Au6CdY2(112) surface [I4/mmm]; GGA-PBEsol; surface energy per unit area: 1.00 J m⁻²
CsCl-type CaHg; r2SCAN+rVV10; ΔH_f: -0.61 eV atom⁻¹; vs experiment: formation enthalpy -114 kJ/mol (298 K, Knudsen effusion mass spectrometry)
Co2SnTeZr2 [Pmc2_1]; r2SCAN+rVV10; ΔH_f: -0.44 eV atom⁻¹
rhombohedral cesium lead fluoride; HSE; computed band gap: 4.80 eV
CuSbSe [Pbcn]; r2SCAN+rVV10; ΔH_f: -0.13 eV atom⁻¹
As4FeMn5 [P-4m2]; r²SCAN; maximum local magnetic moment: 4.23 μB; saturation magnetisation μ_0M_s: 0.00 T; Fermi-level spin polarization magnitude: 0.00 %; E(lowest non-FM order) − E(FM): -304 meV per magnetic atom
antimony trisulfide (Sb2S3) [R-3m]; rev-vdW-DF2; magnetization M: 0.00 μB/atom
Na2CuSb [Cmcm]; r2SCAN+rVV10; shear modulus G: 17 GPa; tensile modulus: 43 GPa